r2SCAN+rVV10 gives a Pca2_1 HfO2(001) ferroelectric capacitor with RhAl(110) top and bottom electrodes in short circuit (8 cation planes thick, CsCl-type RhAl strained to fit the film, abrupt single-domain model, polarization counted from cubic fluorite, polarized from bottom to top, with one O moved from the film's outermost layer into the electrode at the top interface, one per 79 Å², neutral cell) (remark: not checked against measurements; an electrode reconstructed) a distance of the migrated O to its nearest Al in the relaxed structure of 1.78 Å.